When one N atom on free-standing graphene with a divacancy is calculated with r²SCAN+rVV10 (remark: barely checked against measurements), the Eb (most stable site, vs. free atom, positive when bound) is 7.19 eV, the deepest-site binding energy relative to ½ N2 (negative if favourable) is -2.41 eV and the deepest-site energy referenced to an adatom on the defect-free sheet is -6.73 eV.
We ran harmonic transition-state theory on RPBE//rev-vdW-DF2 on the reaction Ru(hfac)2(CO)2* → Ru(hfac)2(CO)* + CO* on Ru(0001) precovered with 5.0 O per nm² (1.59 nm² cell, hfac: hexafluoroacetylacetonate) (remark: any barrier to entering the layer is left out; may be too fast, as any rise to the separated fragments isn't counted) and found that its log10 of the reactive sticking coefficient at 300 °C, neglecting site blocking by the layer is -23.8.
We ran DFT (r2SCAN) on the W-F pair (W on Mo's site and F off-centre on a vacant Mo site) in Mo in Im-3m (108-site supercell, 3.80 Å apart, on lattice sites 4.46 Å apart, sharing 2 host neighbours, F beside 5 Mo) and found that its shortest fluorine-molybdenum distance is 2.18 Å and its off-centre shift of fluorine relative to its lattice site is 1.05 Å.
When a C atom (in CH3; bonded to 3 H, and to 3 W of the surface) of the adsorbed product of the step AlMe2(OiPr) → AlMe(OiPr)* + Me* on adsorbate-free W(110) (coverage 0.88 × 10¹⁴ cm⁻²) is calculated with PBEsol ΔSCF on r²SCAN+rVV10 geometries (remark: its lab check passed, but had no case like this; the product may have lower forms), the C 1s core-level binding energy relative to EF (calibrated against one experimental peak) is 284.59 eV.
When an O atom (bonded to 2 In and 1 Zn at 1.98 to 2.11 Å) in amorphous phase of In-Ga-Zn-O with 2:3:1 cation stoichiometry (defect-free, melt-quenched sample 8) is calculated with DFT (r2SCAN) (remark: such values missed their lab check; a learned potential made the glass; the sign means little, as η is near 1), the C_Q(¹⁷O) is 5.14 MHz and the electric field gradient asymmetry parameter is 0.94.
We ran DFT (r2SCAN) on an O atom (bonded to 1 Ga and 2 Zn; 3.39 Å from the defect) at interstitial H (charge -1; as a hydroxyl; nearest metals Zn at 2.6 Å, Ga at 2.6 Å, Zn at 2.7 Å, Zn at 2.8 Å and Ga at 2.9 Å) in gallium zinc oxide (amorphous, 1 Ga per 1 Zn) (remark: not checked against measurements; a learned potential made the glass; metals trap two of the electrons; without the cell's charged background, about 0.2 eV higher per unit of positive charge; with the core hole its sign may differ) and found that its initial-state chemical shift of the O 1s binding energy from its mean in the defect-free film is -0.24 eV and its O 1s binding energy shift in the initial-state approximation, relative to the same atom without the defect is 0.01 eV.
When the band of the antisymmetric C-H stretch of CH3 bonded to Ga (2 modes per cell) at the reacting site before the step AlMe2* → AlMe* + Me* (earlier: AlMe3 monomer dissociates at its bond to Me) on clean amorphous InGaZnO4 surface (A_cell = 1.2 nm²) is calculated with rev-vdW-DF2 (remark: one small patch, and a learned potential made the glass), the mean bond distance of the stretching bonds is 1.100 Å.
When isolated Zn(ads) at step B (triangular microfacet) of Ir(111) is calculated with transition-state theory on PBEsol with r²SCAN+rVV10's prefactor (remark: the same calculation in r2SCAN+rVV10 missed its lab check on barriers), the periphery-diffusion hopping rate per path along the foot of the step at 25 °C is 9.1e+06 s⁻¹, the periphery-diffusion hopping rate per path along the foot of the step at 100 °C is 1.1e+08 s⁻¹, the periphery-diffusion hopping rate per path along the foot of the step at 250 °C is 1.8e+09 s⁻¹ and the periphery-diffusion hopping rate per path along the foot of the step at 400 °C is 8.4e+09 s⁻¹.
We ran B3LYP-D4/C-PCM with no outer waters on aqueous [VF2(OH)2(H2O)2]⁻ (distorted octahedral, triplet) and found that its shortest V–F bond length is 1.940 Å, its longest V–F bond length is 1.953 Å, its minimum vanadium–oxygen bond length to an OH ligand is 1.906 Å, its longest V–OH bond is 1.922 Å, its shortest vanadium–water bond length is 2.197 Å and its longest V–O(H2O) bond is 2.285 Å.
When a pair made of a silicon dopant on an aluminum site and a nitrogen dopant on an oxygen site (Si(Al)–N(O)) in rhombohedral perovskite AlLaO3 (charge +4, C1 symmetry, local vibrational mode: the 5th highest of 5 found about its light atoms) is calculated with DFT (r2SCAN) (remark: its lab check passed, but had no case like this), the harmonic frequency ω is 867 1/cm, the wavenumber ν̃ in the harmonic approximation (Si-30 replacing Si-28 on the defect's Si site) is 865 1/cm and the harmonic vibrational frequency with the defect's ¹⁴N replaced by ¹⁵N is 854 1/cm.
When O on N's site next to a vacancy of N in beta-Si3N4 in P63/m (on the N site with 3 Si neighbours at a mean 1.73 Å and the N site with 3 Si neighbours at a mean 1.74 Å, net spin 0 μB at charge +2 and 1 μB at charge +1, in a metastable form at charge +2) is calculated with DFT (r2SCAN) (remark: one charge is never the lowest (negative U); the pair isn't bound at some charges; such barriers missed their lab check, and real ones can be far lower), the Marcus barrier for electron capture in charge state +2 is 1.06 eV, the classical hole capture barrier at charge +1 from the configuration coordinate diagram is 0.01 eV and the Marcus barrier for valence-band hole capture by the +1 charge state is 0.02 eV.
When the reaction SiHCl3(g) → SiCl3* + H* (dissociative adsorption; SiCl3 goes to the Sn atom and H to the Ge atom) at the two atoms of one dimer (bare Ge and bare Sn) on otherwise H-covered Ge(001)-2×1 (2.56 nm² cell) is calculated with rev-vdW-DF2//r²SCAN+rVV10 (remark: r2SCAN+rVV10 missed its lab check on barriers), the Ea (relative to the adsorbed state) is 0.85 eV, the energy of the transition state above the separated reactants is 0.45 eV, the reverse barrier is 1.61 eV and the energetic span of the reaction path (largest rise from any state to a later one) is 0.85 eV.
We ran r²SCAN+rVV10 on N2H4 adsorbed at a hydroxylated β-Ga2O3(010) surface with 5.8 singly coordinated and 5.8 bridging OH per nm² (molecularly adsorbed at 0.73 per nm²) and found that its surface deformation energy is 0.47 eV, its distortion energy of the adsorbate, E_dist,ads is 0.03 eV, its interaction energy of the deformed adsorbate and surface is -2.07 eV, its ΔEc,nl on adsorption (nonlocal dispersion term) is -0.26 eV, its adsorption-induced change in zero-point energy is 0.11 eV and its highest harmonic vibrational frequency of the adsorbate is 3516 1/cm.
When the ligand transfer F* + SiCl3(CH3) → Cl* + SiFCl2(CH3), which hands Cl to a top Hf atom (originally bonded to 5 F and 1 O) on amorphous HfO2 film surface carrying 6.7 fluorine atoms per nm² (A = 1.19 nm² per surface cell) is calculated with rev-vdW-DF2//r²SCAN+rVV10 (remark: r2SCAN+rVV10 missed its lab check on barriers; one patch of a glass that a learned potential made; the barrier may be largely the molecule's release from another site; the surface is metastable, as it has a lower form), the activation energy Ea, referenced to the adsorbed state is 0.84 eV, the ΔETS (relative to the separated reactants) is 0.25 eV, the reverse barrier height referenced to the adsorbed products is 0.75 eV and the overall barrier including desorption (largest rise from any state to a later one) is 0.84 eV.
We ran RPBE on a Si dangling bond with three Si back-bonds in the near-interface region of Si(001) covered by SiO2, model 3 (0.8 Å into the Si from interface 2, total charge 0, reaction: Si• + HCl → Si-Cl + H) (remark: one path at one site in one model; the released atom ends up bonded, not free; may include a change elsewhere in the stack; not checked against measurements) and found that its saddle-point energy relative to the neutral dangling bond and HCl at infinite separation is 2.12 eV and its energy of the final state with respect to the neutral dangling bond plus free HCl is 1.10 eV.
When the reaction Cu(acac)2(g) + 5/2 [AlH(CH3)2]2(g) → CuAl(s) + 2 Al(acac)(CH3)2(g) + 2 Al(CH3)3(g) + 5/2 H2(g) (acac: acetylacetonate) is calculated with optB88-vdW//rev-vdW-DF2 (remark: this method missed its lab check, putting depositions too far uphill), the reaction energy (electronic) is -3.83 eV, the Gibbs free energy of reaction at 200 °C and 1 bar partial pressure of each gas is -5.84 eV, the Gibbs free energy of reaction at 300 °C and 1 bar partial pressure of each gas is -6.22 eV and the Gibbs free energy of reaction at 400 °C and 1 bar partial pressure of each gas is -6.61 eV.